Calculated properties

ZnFrAs (space group P$\bar{6}$m2) by r²SCAN+rVV10 → calculated largest gap near E$_{F}$ 0.446 eV, calculated highest occupied to lowest unoccupied eigenvalue gap 0.446 eV
Nb$_{2}$Mg$_{3}$O$_{8}$ (space group C2/m), substitutional Cl impurity at the O site (Cl$_\text{O}$) (next to 1 Nb), 1-in-16 replacement by DSH → calculated largest gap near E$_{F}$ 4.161 eV, total spin moment per cell 1 μ_B, maximum local spin moment 0.687 μ_B
Ga$_{14}$In$_{2}$AsP$_{15}$ (space group Pm) by r²SCAN → calculated largest gap near E$_{F}$ 1.711 eV, calculated highest occupied to lowest unoccupied eigenvalue gap 1.711 eV
Li$_{5}$HF$_{4}$ (space group R$\bar{3}$m), substitutional S impurity at the F site (S$_\text{F}$) (site 1 of 2), 1-in-16 replacement by r²SCAN → calculated largest gap near E$_{F}$ 4.732 eV, calculated highest occupied to lowest unoccupied eigenvalue gap 0.000 eV